Computed values

r2SCAN run on IrSn (P-3m1), Ru substituting for Ir, 1 in 18 finished: substitutional energy = 0.7 eV
HSE06 run on CaLa2Bi9 (P4/mmm), neutral V_Bi defect (site 1 of 4), 24-atom cell, from the pure elements (remark: doubtful: it includes the strain energy of another functional's geometry) finished: defect formation energy = 0.4 eV
WC run on Hf2TiCrN4 (I-4m2), (100) surface, 6.6 Å film (remark: doubtful) finished: spin polarization near the Fermi level = 12.07 %
r2SCAN run on Zr2InN(11-20) (R-3m), 9.8 Å film finished: workfunction = 3.3 eV
HSE06 run on RbMgRhCl6(11-20) (P312), 9.4 Å film finished: calculated Eg = 2.6 eV
PET-MAD-S 1.6 (machine-learned potential) run on Y6Pd3In22Sn2 (P2), far pair finished: E(pair) − E(isolated defects) = 0.246 eV
WC run on Bi4Si3O12 (bismuth orthosilicate) (I-43d), Ir_Si defect, 1 in 6 (remark: doubtful: it includes the strain energy of another functional's geometry) finished: substitutional energy = 9.1 eV
r2SCAN run on 2H-ScCuO2 (P63/mmc), Lu substituting for Sc, 5.56% Lu finished: calculated maximum gap around the Fermi energy = 2.590 eV, calculated energy of the lowest unoccupied state relative to the highest occupied state = 2.590 eV; vs measured: undoped ScCuO2 (phase not stated): optical gap = 3.3 eV
LDA run on CdS (R3m), (11-20) surface, 8.2 Å film (remark: doubtful: it includes the strain energy of another functional's geometry) finished: surface energy = 0.5 J/m²
LDA run on Ga3Al4BN8 (Cm), neutral Ga-on-Al antisite (site 2 of 3), 32-atom cell finished: calculated maximum gap around the Fermi energy = 2.913 eV, calculated energy of the lowest unoccupied state relative to the highest occupied state = 2.913 eV
HSE12 run on ScFeGe (P4/nmm), Co_Fe defect, 1 in 8 finished: density of states within about 0.4 eV of the Fermi energy = 0.249 states/eV per atom, spin polarization near the Fermi level = -43.57 %, M_tot per cell = 21.31 μB, largest local spin magnetic moment μ_spin = 3.103 μB
rVV10 run on MoReS3Te (Pmn21) finished: min. optical phonon freq. at Γ (imag. as negative) = 22.52 cm⁻¹